First-principles data

tetragonal InSe (I4/mmm) was studied in MACE-MPA-0 (machine-learned potential), where its volume per atom equals 33.2 A^3/atom.